HISS+SOC predicts that chalcopyrite copper gallium telluride (+3% [100] uniaxial strain, lateral dimensions fixed) has a theoretical band gap Eg of 1.40 eV. Experimentally, unstrained CuGaTe2 (chalcopyrite, I-42d) has a band gap of 1.23 eV. HSE06 gives Ba4P2ClBr (P2/m) a theoretical band gap Eg of 1.88 eV. LDA (VWN) predicts that CaF2 (Fm-3m) has a theoretical band gap Eg of 6.99 eV. When it is measured, the band gap is 12.6 eV. HSE06 predicts that Cd3In2GaP3Se3 (Cm) (at 3 GPa) has a theoretical band gap Eg of 1.64 eV.